Simulation summary

Task: estimate the DFT (r2SCAN) result for Ti substituting for Al at the Σ5 (310)[001] symmetric tilt grain boundary in θ-CuAl2 (substituting for Al 2.3 Å from the boundary plane, one solute atom per 0.91 nm²) (remark: not checked against measurements).
Answer: segregation energy relative to a substitutional site in bulk CuAl$_{2}$ (negative = favorable segregation) 0.01 eV